compound	space group	theory	absorption cross section per particle volume (C_abs/V) for a small sphere immersed in water, 400 to 700 nm [μm²/μm³]	absorption cross section per particle volume (C_abs/V) for a small sphere immersed in water, 700 to 1350 nm [μm²/μm³]
La4Pd12Si	Im-3m	r2SCAN	11	6.2
Sc2MnSi2	P4/mbm	r2SCAN	16	7.4
Mg7Ag2Au2	Imm2	r2SCAN	15	2.8
Y6Ni2Ru	Immm	r2SCAN	15	4.9
Sc6Pd5Au	Cmmm	r2SCAN	31	6.6
BaZn2Ge2	I4/mmm	r2SCAN	11	4.3
Ni3RhSi2	Pmc21	r2SCAN	14	4.5
Sc2PtAg	P4/mmm	r2SCAN	29	7.5
Ti6BTe2	P-62m	r2SCAN	15	4.2
YRu2	Fd-3m	r2SCAN	9.8	2.3
Y5ZrIr6	Immm	r2SCAN	21	4.9
Y4Sb2AsS	P2/m	r2SCAN+rVV10	12	7.1
Y3Ru2Ge3	Cmcm	r2SCAN	14	5.5
YCo4In	F-43m	r2SCAN	16	5.8
La2MgIr4Ga3	P-4m2	r2SCAN	12	4.8
Sc4AlC2Sb	P-6m2	r2SCAN	21	5.5